Calculated properties

When MoO₃ (P6₃/m, #176) is calculated with r²SCAN, the static dielectric constant is 10. As measured, MoO3 (Pnma) has a static permittivity of 17 (at 1 kHz).

When SrZnOS (Cmc2₁, #36) is calculated with r²SCAN, the dimensionless Fröhlich coupling strength for electrons is 1.29, the electron polaron binding energy is 59 meV, the electron-polaron mass m_pol is 0.37 m_e, the hole Fröhlich coupling constant is 2.65, the polaron binding energy E_p (holes) is 124 meV and the h⁺ polaron eff. mass is 2.4 m_e.